Within r²SCAN+U, monoclinic MnKH2BP2O9 in No. 14 is found to have a net magnetic moment of 0.00 μB/atom.

orthorhombic Sc-Rh-Au compound Sc6RhAu5 in No. 65 was studied in r2SCAN, where its electrons per atom (filled shells, Sc 3d) equals 1.8, its band centre from the Fermi level (filled shells, Sc 3d) equals -2.47 eV, its electrons per atom (filled shells, Rh 4d) equals 8.5, its band centre from the Fermi level (filled shells, Rh 4d) equals -2.51 eV, its electrons per atom (filled shells, Au 5d) equals 9.6 and its band centre from the Fermi level (filled shells, Au 5d) equals -5.28 eV.